DFT results

According to r2SCAN+rVV10, the band of the Mo-Cl stretch of Cl bonded to Mo (mixed with the skeletal bend at Mo bonded to Cl and three O; one mode per cell) at the reacting site before the step O-H* + O-MoO2Cl* → (O)2MoO2* + HCl (earlier: MoO2Cl2 binds at O-H and loses Cl as HCl) on Si(100)-(2×1), with one OH and one H on each dimer, and every OH on the same side of the row (1.2 nm² cell) has a harmonic wavenumber of 449 cm-1 and a harmonic wavenumber with D in place of H of 456 cm-1.
At the rev-vdW-DF2 level, the band of the rock of NH2 bonded to Si (the lower in wavenumber of 2 such; one mode per cell) at the reacting site after the step N-H* + HfI4 → N-HfI3* + HI on β-Si$_{3}$N$_{4}$(0001) surface terminated with 6.0 NH$_{2}$ and 6.0 NH per nm² (cell area 1.5 nm²) (remark: such values missed their lab check in r2SCAN+rVV10; the product may have lower forms) shows a harmonic wavenumber of 802 cm-1.
According to r²SCAN, an Y dopant on an Al site complexed with the N self-interstitial (Y$_{Al}$–N$_{i}$) in wurtzite AlN (P6$_{3}$mc, hexagonal) (charge +3, C1 symmetry, local vibrational mode: the 2nd highest of 2) (remark: the structure may be metastable in r2SCAN) has a harmonic wavenumber of 981 cm-1 and a harmonic wavenumber (¹⁵N in place of ¹⁴N at the defect's N) of 963 cm-1.
According to RPBE at r2SCAN's lattice, an Al dopant on a Ga site complexed with a Si dopant on a Ga site (Al$_{Ga}$–Si$_{Ga}$) in wurtzite GaN (P6$_{3}$mc, hexagonal) (charge +1, Cs symmetry, local vibrational mode: the 2nd highest of 9 found about its light atoms, mainly a stretch of N-Si) (remark: further local modes may be missing; may lie within the host's longitudinal optical band) has a harmonic wavenumber of 773 cm-1.
At the r2SCAN+rVV10 level, the band of the bend of OH bonded to Ga and In (mixed with the bend of OH bonded to two Zn; the lower in wavenumber of 2 such; one mode per cell) at the reacting site before the step O-SiH3* + H2O → O-SiH2(OH)* + H2 (earlier: SiH3(NiPr2) binds at O-H and loses NiPr2 as HNiPr2) on amorphous InGaZnO4 with 6.9 OH per nm² (1.2 nm² cell) (remark: such values missed their lab check in r2SCAN+rVV10; one small patch, and a learned potential made the glass) shows a harmonic wavenumber of 788 cm-1 and a harmonic wavenumber with D in place of H of 571 cm-1.
At the rev-vdW-DF2 level, the band of the Si-O stretch of OH bonded to Si (mixed with the motion of the slab's own bonds; 3 modes per cell) at the reacting site after the step O-H* + HfI4 → O-HfI3* + HI on α-cristobalite SiO2(101) with 4.9 single silanols per nm² (1.6 nm² cell) (remark: such values missed their lab check in r2SCAN+rVV10; the product may have lower forms) shows a harmonic wavenumber (intensity-weighted mean) of 944 cm-1.
At the HSE06 at r2SCAN's lattice level, Na on In's site in bixbyite In2O3 (Ia-3) (charge -2, S6 symmetry, local vibrational mode: the only one, 2-fold degenerate, in a phonon gap) (remark: its lab check passed, but had no case like this; may lie within the host's longitudinal optical band) shows a harmonic wavenumber of 263 cm-1.
At the GGA-PBEsol level, the band of the umbrella of CH3 bonded to C (2 modes per cell) at the reacting site after the step AlMe2(OiPr) → AlMe(OiPr)* + Me* on bare Ru(0001) (1.0 nm² cell) (remark: such values missed their lab check in r2SCAN+rVV10; the product may have lower forms) shows a harmonic wavenumber (intensity-weighted mean) of 1327 cm-1.
At the GGA-PBEsol level, the band of the O-H stretch of hydrogen-bonded OH bonded to two Hf (the lower in wavenumber of 2 such; one mode per cell) at the reacting site after the step O-H* + MoO2Cl2 → O-MoO2Cl* + HCl on amorphous HfO$_{2}$ slab bearing 6.7 OH per square nanometer of surface (cell area 1.2 nm²) (remark: such values missed their lab check in r2SCAN+rVV10; one small patch, and a learned potential made the glass; the product may have lower forms) shows a harmonic wavenumber of 3298 cm-1.
At the HSE06 at r2SCAN's lattice level, a B dopant on a Ge site complexed with a Si vacancy (B$_{Ge}$–V$_{Si}$) in zinc blende SiGe (F$\bar{4}$3m, cubic) (an ordered alloy, charge -1, C3v symmetry, local vibrational mode: the 2nd highest of 3, in a phonon gap) (remark: its lab check passed, but had no case like this; the ground state's spin is unsure; another spin is lower in r2SCAN) shows a harmonic wavenumber (64-site cell, one k-point) of 292 cm-1.
At the RPBE at r2SCAN's lattice level, a Ga antisite on the As site complexed with the Li interstitial (Ga$_{As}$–Li$_{i}$) in ZB GaAs (charge -1, C3v symmetry, local vibrational mode: the 2nd highest of 3, 2-fold degenerate) shows a harmonic wavenumber (64-site cell, one k-point) of 360 cm-1.
At the r²SCAN level, a Ca dopant on an Y site complexed with a Si dopant on an Y site (Ca$_{Y}$–Si$_{Y}$) in cubic Y$_{2}$O$_{3}$ (charge +1, C1 symmetry, local vibrational mode: the 2nd highest of 4, mainly a stretch of O-Si) (remark: its lab check passed, but had no case like this) shows a harmonic wavenumber of 780 cm-1, a harmonic wavenumber (³⁰Si in place of ²⁸Si at the defect's Si) of 770 cm-1 and a harmonic wavenumber (¹⁸O in place of ¹⁶O at an O 1.68 Å from the defect's Si) of 762 cm-1.
At the GGA-PBEsol level, the band of the symmetric N-C stretch of CH3 bonded to N (one mode per cell) at the reacting site before the step NMe2* → MeN=CH2* + H* (earlier: NMe2 is adsorbed alone) on Mo(110) with no preadsorbed species (cell area 1.1 nm²) (remark: such values missed their lab check in r2SCAN+rVV10) shows a harmonic wavenumber of 913 cm-1.
According to PBEsol at r2SCAN's lattice, an Al dopant on a Hf site complexed with a C dopant on an O site (Al$_{Hf}$–C$_{O}$) in ZrHfO$_{4}$ (Pc, monoclinic) (polar orthorhombic phase, Hf and Zr in alternate (001) planes, charge +3, at a 3-fold site of O, C1 symmetry, local vibrational mode: the 3rd highest of 3) (remark: its lab check passed, but had no case like this; may lie within the host's longitudinal optical band) has a harmonic wavenumber of 787 cm-1.
According to GGA-PBEsol, the band of the rock of GeH3 bonded to Ge (2 modes per cell) at the reacting site after the step GeH4(g) → GeH3* + H* (at the two atoms of one dimer (bare Ge and bare Ge)) on (2×1) reconstruction of clean Ge(001) (cell area 2.6 nm²) (remark: the product may have lower forms) has a harmonic wavenumber (intensity-weighted mean) of 435 cm-1.
According to r²SCAN, a P dopant on a Si site complexed with a Zr vacancy (P$_{Si}$–V$_{Zr}$) in ZrSiO$_{4}$ (I4$_{1}$/amd, tetragonal) (charge -1, C1 symmetry, local vibrational mode: the highest of 3 found about its light atoms, mainly a stretch of O-P) (remark: its lab check passed, but had no case like this) has a harmonic wavenumber of 1183 cm-1 and a harmonic wavenumber (¹⁸O in place of ¹⁶O at an O 1.50 Å from the defect's P) of 1152 cm-1.